First-principles data

Calculations on WMoSe2Te2 in P3m1 with DFT (PBE) yield a theoretical width of the largest electronic gap close to E_F of 0.660 eV and a theoretical HOMO-LUMO gap of 0.660 eV. Calculations on the (11-20) face of ordered Cd0.75Zn0.25S0.5Se0.5 in R3m (6.2 Å film) with DFT (PBEsol) yield a mean distance to the closest neighbouring atom of 2.450 Å, a film thickness t from the outermost nuclear positions of 4.749 Å and a min. internuclear distance of 2.252 Å. Calculations on intermetallic TiWMoNi in F-43m with DFT (PBE) yield a lowest zone-center optical phonon frequency (negative if imaginary) of 139.9 cm^-1. Calculations on a sheet of Bi4S3Se3 in Pm (2 layers) with rVV10 yield a theoretical smallest direct gap of 1.041 eV. With DFT (PBE), we obtain for the point defect Va_Si^× in A15 trichromium silicide (32-atom cell) an average outward relaxation of the first-neighbor shell around the defect of -0.054 Å and a maximum change in position of a host atom of 0.054 Å. Calculations on the (110) face of chromium disilicide in I4/mmm (6.5 Å film) with r2SCAN meta-GGA (remark: doubtful: it includes the strain energy of another functional's geometry) yield a surface energy of 2.17 J m⁻². Calculations on the (110) face of barium telluride (Ba2Te3) in I4_1md (7.0 Å film) with optB88-vdW yield a valence band maximum below the vacuum level of 4.38 eV. With r2SCAN meta-GGA, we obtain for the (11-20) surface of CaZn2P2 in P-3m1 (6.0 Å film) a CBM depth below vacuum of 3.35 eV.